Calculated properties

* Fe5Na3O9 (C2/c, monoclinic): r2SCAN+rVV10 mean surface energy of the equilibrium shape 1.07 J/m², share of the equilibrium shape on its main form of face 34 %, flatness of the equilibrium shape 1.49